| Crystal | System | Method | Remark | O 1s binding energy shift without final-state effects, relative to the O average in the defect-free film [eV] | Initial-state chemical shift of the O 1s XPS binding energy from the same atom's defect-free value [eV] |
|---|---|---|---|---|---|
| amorphous InGaZnO4 (cooled at 3 K/ps) | O atom (bonded to 3 In; 3.30 Å from the defect) at interstitial H (charge +1; as a hydroxyl; nearest metals Ga at 2.5 Å, Ga at 2.5 Å, In at 2.7 Å, In at 2.7 Å and In at 3.0 Å) | r2SCAN meta-GGA | not checked against measurements; a learned potential made the glass; without the cell's charged background, about 0.2 eV higher per unit of positive charge; with the core hole its sign may differ | -0.56 | 0.15 |